Computed values

With r2SCAN, we obtain for intermetallic Sc₄PdGaAl₂ [R-3m] an average net Bader charge per Sc atom of 1.43 e, an average net Bader charge per Pd atom of -1.84 e, an average net Bader charge per Ga atom of -1.52 e and an average net Bader charge per Al atom of -1.17 e.
Calculations on Sn₅As₄Se [C2/m] with HSE06 yield a calculated band gap with SOC of 0.00 eV.
With r2SCAN+rVV10, we obtain for C₁₀H₁₁NO₂ [P-1] a minimum H–N interatomic distance of 1.02 Å, a minimum C–H interatomic distance of 1.08 Å, a minimum C–O interatomic distance of 1.23 Å, a minimum C–N interatomic distance of 1.37 Å and a minimum C–C interatomic distance of 1.39 Å.
Calculations on CsTbZnS₃ (cesium terbium zinc sulfide) [Cmcm] with r2SCAN+rVV10 yield an E_f of -1.8 eV/atom.
Calculations on Fe3PdPt2 [Imma] with r2SCAN yield a C11 of 264 GPa, a C12 of 161 GPa, a C13 of 181 GPa, a C22 of 298 GPa, a C23 of 164 GPa and a C33 of 266 GPa.
Calculations on ScNi₄Si (scandium nickel silicide) [Cmmm] with r2SCAN yield a minimum Ni–Si interatomic distance of 2.32 Å and a minimum Sc–Ni interatomic distance of 2.67 Å.
With HSE06, we obtain for double perovskite Sr₂DyRuO₆ (remark: 4f levels left out) a calculated band-gap energy of 2.4 eV.
With r2SCAN, we obtain for intermetallic HfCuGa [P6₃mc] a ratio of absorption cross-section to particle volume for a small sphere suspended in water at wavelengths of 400 to 700 nm of 14 μm²/μm³ and a ratio of absorption cross-section to particle volume for a small sphere suspended in water at wavelengths of 700 to 1350 nm of 3.9 μm²/μm³.
Calculations on Na₃LaTi₂Nb₂O₁₂ [C2] with r2SCAN yield a Nb 4d PDOS per atom integrated over occupied states of 2.5, a centroid of the occupied Nb 4d PDOS (E_VBM = 0) of -3.74 eV, an O 2p PDOS per atom integrated over occupied states of 4.9 and a centroid of the occupied O 2p PDOS (E_VBM = 0) of -2.24 eV.
Calculations on Ca₂V(HPO₄)₂(PO₄)·H₂O [C2/c] with r2SCAN+U yield an O 2p PDOS per atom integrated over occupied states of 5.1 and a centroid of the occupied O 2p PDOS (E_VBM = 0) of -4.44 eV.
Calculations on PdBr [R-3m] with HSE06 yield a calculated band-gap energy of 0.0 eV.
Calculations on intermetallic Cu₃Ag [C2/m] with r2SCAN yield a ħω_p of 8.38 eV, an RMS Fermi velocity of 11.2 ×10⁵ m/s, a bulk resistivity × electron mean free path of 7.96 ×10⁻¹⁶ Ω m², a smallest principal plasma frequency of 8.15 eV, a Drude plasma energy (maximum over directions) of 8.52 eV and an electrical resistivity times electron mean free path (ρ·λ) for transport along the best axis of 7.49 ×10⁻¹⁶ Ω m².
With r2SCAN, we obtain for intermetallic Ti₃Ni₂Pt [P2/m] a ħω_p of 3.41 eV, an RMS Fermi velocity of 2.79 ×10⁵ m/s, a bulk resistivity × electron mean free path of 12.6 ×10⁻¹⁶ Ω m², a smallest principal plasma frequency of 2.29 eV, a Drude plasma energy (maximum over directions) of 4.23 eV and an electrical resistivity times electron mean free path (ρ·λ) for transport along the best axis of 8.48 ×10⁻¹⁶ Ω m².
With r2SCAN, we obtain for BaCaRu2Ge2 [P4mm] (remark: metallic, and in good metals electrons carry most of the heat) a K/G of 1.48, a P-wave velocity V_P of 3.67 km/s, a transverse sound velocity of 2.19 km/s, an average speed of sound of 2.42 km/s, a T_D of 252 K and a lower limit of lattice thermal conductivity of 0.54 W/m·K.
Calculations on intermetallic Ca₃MgIn₁₂ [P4/mmm] with r2SCAN yield an imaginary part of the interband dielectric function at 0.5 eV of 128, an imaginary part of the interband dielectric function at 0.75 eV of 74, an imaginary part of the interband dielectric function at 1 eV of 67, an imaginary part of the interband dielectric function at 1.25 eV of 47, an imaginary part of the interband dielectric function at 1.5 eV of 32 and an imaginary part of the interband dielectric function at 2 eV of 15.
With r2SCAN, we obtain for SrNi4Ge4 [I4/m] a DOS(E_F) of 0.16 per eV per atom.